DFT results

With HSE06, we obtain for Ti₈Co₄SnSb₃ (space group Cm) a calculated band gap of 0.00 eV.